With r2SCAN, we obtain for CaPd$_{4}$GaSn$_{2}$ [R$\bar{3}$m, No. 166] an average QTAIM charge of Ca of 1.42 e, an average QTAIM charge of Pd of -0.69 e, an average QTAIM charge of Ga of 0.64 e and an average QTAIM charge of Sn of 0.36 e. With r2SCAN, we obtain for KTlUO$_{4}$ [I4mm, No. 107] an average QTAIM charge of K of 0.87 e, an average QTAIM charge of Tl of 0.76 e, an average QTAIM charge of U of 2.96 e and an average QTAIM charge of O of -1.15 e.